DFT results

r2SCAN ΔSCF on r2SCAN+rVV10 geometries predicts that a surface Zn atom (bonded to 4 O; 1.3 Å below the adsorbate-free surface's top heavy atom; one of 3 alike) beside reacted AlEt3 (split into C4H10Al (on O) and C2H5 (on Zn)) on (0001)-oriented wurtzite-phase ZnO, surface-hydroxylated to 5.6 bridging OH groups/nm² (0.92 nm⁻² coverage) (remark: its lab check passed, but had no case like this; the slab has an unscreened polarization field; the slab's own field lowers the top's lines by roughly 0.2 eV against the substrate's; other products may be lower) has a zinc 2p3/2 core-electron binding energy shift (ΔCEBE) from the same level in the substrate of 0.38 eV and a ΔBE_initial(Zn 2p3/2) vs. substrate peak of 0.18 eV.